DFT results

Task: estimate the DFT-PBE result for Na4HI3 [Pm-3m] (remark: doubtful).
Answer: hole mass (harmonic mean over directions) 2.320 m_e